Computed values

Na2KAs (Pmmn) by DFT-r2SCAN => ΔE_f -0.51 eV/atom
Al2Cu2IrPtTi2 (P-4m2) by DFT-PBEsol => bulk resistivity at room temperature 85.7 μΩ-cm